Crystal & Space group & Case & Method & Remark & Result \\
\hline
Na2CN2 & C2/m & (100) surface, 7.1 Å film & hybrid DFT (HSE06) & - & calculated band gap 3.17 eV \\
Mg4MnSTe4 & I-4 & (100) surface, 19.7 Å film & DFT (r2SCAN) & - & E_vac − E_CBM 3.83 eV \\
Si3Ge5 & Cm & - & DFT-PBEsol & - & cell volume per atom 21.6 Å³/atom \\
CrGaB2O6 & #148 & substitutional Zn impurity at the B site, 1 out of 8 & PBEsol+U & - & total magnetic moment per cell 11 μB; largest atomic spin magnetic moment 2.896 μB \\
Ag7Cu2 & C2/m & (100) surface, 13.0 Å film & DFT-PBEsol & - & surface formation energy 1.37 J/m² \\
CaCu2Sb2O4Se2 & C2/m & Bi substituting for Sb, 1 in 8 & DFT (r2SCAN) & doubtful: it includes the strain energy of another functional's geometry & substitutional energy 0.25 eV \\
lanthanum tungsten oxide La2WO6 & Pmn2_1, no. 31 & (1 0 0) slab, 11.0-Å-thick slab & hybrid DFT (HSE06) & - & E_vac − E_CBM 3.65 eV \\
magnesium scandium manganese sulfide Mg2Sc3MnS8 & R-3m, no. 166 & bismuth substituting for magnesium (BiMg), sublattice concentration 1/4 & DFT (r2SCAN) & - & average DOS within approximately ±0.4 eV of the Fermi level 0.133 states/eV per atom; DOS spin polarization near E_F 96.56 %; total magnetic moment per cell 9 μB; largest atomic spin magnetic moment 4.364 μB \\
sodium palladium hydride Na2PdH4 & I4/mmm, no. 139 & neutral sodium vacancy (VNa), 28-atom supercell, elemental reference states & DFT-PBEsol & - & formation energy E_f 3.74 eV \\
RbLiTeCl6 & P312 & neutral Cl vacancy, 27-atom cell & DFT (r2SCAN) & - & largest displacement of a host atom 0.433 Å \\
Rb2PtC4N4 & C2/c, no. 15 & boron substituting for carbon (BC) (site 2 of 2), sublattice concentration 1/16 & DFT-PBEsol & - & total magnetic moment per cell 1 μB; largest atomic spin magnetic moment 0.239 μB \\
ordered Ge0.75Si0.25 & R3m, no. 160 & - & DFT (r2SCAN) & - & unit-cell edge length a 3.967 Å; c lattice constant 38.86 Å \\
In2GaAlSb4 & Pm & - & DFT (r2SCAN) & - & unit-cell edge length a 7.782 Å; unit-cell edge length b 4.493 Å; c lattice constant 14.92 Å \\
ordered BaMg0.75Cd0.25 & Im-3m, no. 229 & - & DFT (LDA) & - & average DOS within approximately ±0.4 eV of the Fermi level 0.940 states/eV per atom \\
Zr-Pd-In compound Zr6PdIn & Pm-3, no. 200 & neutral palladium vacancy (VPd), 32-atom supercell, elemental reference states & r²SCAN+SOC & doubtful: it includes the strain energy of another functional's geometry & formation energy E_f 3.96 eV \\
lithium strontium tin selenide Li2SrSnSe4 & I-42m, no. 121 & (1 0 0) slab, 7.0-Å-thick slab & DFT (r2SCAN) & - & surface formation energy 0.34 J/m² \\
magnesium yttrium copper silicide Mg3Y3CuSi2 & P-62m, no. 189 & lanthanum substituting for yttrium (LaY), sublattice concentration 1/9 & DFT (r2SCAN) & - & unit-cell edge length a 7.215 Å; c lattice constant 4.296 Å; average distance from the impurity site to the 15 nearest atoms 3.385 Å; relative change in volume per atom 1.614 % \\
Ti-Co-Pt compound Ti4Co3Pt & C2/m, no. 12 & - & EAM (force field) & - & cell volume per atom 14.7 Å³/atom \\
tin sulfide SnS & Cmc2_1, no. 36 & freestanding sheet, 1 ML & r²SCAN+rVV10 & - & cleavage energy E_cl 0.49 J/m² \\
indium aluminum telluride InAlTe3 & R3m, no. 160 & freestanding sheet, 1 ML & rVV10 & - & calculated band gap 0.00 eV \\
BaCu2In & R-3m & neutral Ba vacancy, 32-atom cell, from the pure elements & DFT-PBEsol & - & formation energy E_f 2.55 eV \\
tantalum boride Ta3B2 & P4/mbm, no. 127 & gold substituting for tantalum (AuTa) (12-fold site), sublattice concentration 1/18 & hybrid DFT (HSE06) & - & substitutional energy 1.93 eV \\
Co-Ga-Sn compound CoGaSn & F-43m, no. 216 & - & hybrid DFT (HSE06) & - & average DOS within approximately ±0.4 eV of the Fermi level 0.482 states/eV per atom \\
Sr5N2S2 & C2/m, no. 12 & - & HISS & - & calculated E_g^dir 2.178 eV \\